{"compound": "Zn2SnSiP4", "space_group": "I-4", "method": "an optimally tuned hybrid with spin-orbit coupling", "theoretical band-gap energy [eV]": 1.96}
{"compound": "Mn7InN2", "space_group": "P4/mmm", "method": "r2SCAN+rVV10", "theoretical band-gap energy [eV]": 0.00}
{"compound": "orthorhombic CaB2C6", "space_group": "#63", "method": "r2SCAN", "theoretical band-gap energy [eV]": 0.83}
{"compound": "monoclinic SnIrSe", "space_group": "#14", "method": "HSE06", "theoretical band-gap energy [eV]": 0.76}
{"compound": "Mg4HgSe5", "space_group": "P3m1", "method": "HSE06", "theoretical band-gap energy [eV]": 1.52}
{"compound": "rock-salt indium nitride", "expt.": "InN (wurtzite, P63mc): band gap = 0.7 eV (298 K, approximate)", "method": "r2SCANh", "theoretical band-gap energy [eV]": 1.09}
{"compound": "melilite-type Ba2CuGe2O7", "method": "HSE06", "theoretical band-gap energy [eV]": 3.95}
{"compound": "orthorhombic TlIn2I3", "space_group": "#63", "method": "r2SCAN+rVV10", "theoretical band-gap energy [eV]": 1.63}
{"compound": "Mg5SeS4", "space_group": "R-3m", "method": "HSE06", "theoretical band-gap energy [eV]": 2.94}
{"compound": "CdGa2SnN4", "space_group": "I-42m", "method": "r2SCAN", "theoretical band-gap energy [eV]": 0.62}
{"compound": "wurtzite magnesium selenide", "space_group": "#186", "expt.": "MgSe (zinc blende, F-43m): band gap = 4.05 eV (300 K)", "method": "an optimally tuned hybrid with spin-orbit coupling", "theoretical band-gap energy [eV]": 4.82}
{"compound": "tetragonal RaGaAlSe4", "space_group": "#125", "method": "HSE06", "theoretical band-gap energy [eV]": 3.00}
{"compound": "monoclinic Ti4Ta2C5F", "space_group": "#12", "method": "r2SCAN", "theoretical band-gap energy [eV]": 0.00}
{"compound": "Rb3YF6", "space_group": "I4/mmm", "method": "r2SCAN", "theoretical band-gap energy [eV]": 5.76}
{"compound": "tetragonal Zn2SnS4", "space_group": "#82", "method": "r2SCAN", "theoretical band-gap energy [eV]": 1.93}
{"compound": "rhombohedral Mg15ZnSn16O48", "space_group": "#146", "method": "r2SCANh", "theoretical band-gap energy [eV]": 4.29}
{"compound": "tetragonal ordered NaBr0.5Cl0.5", "space_group": "#123", "method": "HSE06", "theoretical band-gap energy [eV]": 5.88}
{"compound": "hexagonal LaAl5", "space_group": "#191", "system": "no spin", "method": "r2SCAN", "theoretical band-gap energy [eV]": 0.00}
{"compound": "CsSmSiS4", "space_group": "P212121", "method": "HSE06", "remark": "4f levels left out", "theoretical band-gap energy [eV]": 3.86}
{"compound": "orthorhombic Ti3O3N2", "space_group": "#63", "method": "DD-r2SCANH", "theoretical band-gap energy [eV]": 2.79}
{"compound": "triclinic ZnIn3AsSe4", "space_group": "#1", "method": "HSE06", "theoretical band-gap energy [eV]": 1.67}
{"compound": "tetragonal Ni12P5", "expt.": "band gap = 0 eV (metallic, no gap)", "method": "r2SCAN", "theoretical band-gap energy [eV]": 0.00}
{"compound": "tetragonal Sc3S4", "space_group": "#139", "method": "r2SCAN+rVV10", "theoretical band-gap energy [eV]": 0.00}
{"compound": "monoclinic SbSe2", "space_group": "#12", "method": "HSE06", "theoretical band-gap energy [eV]": 1.18}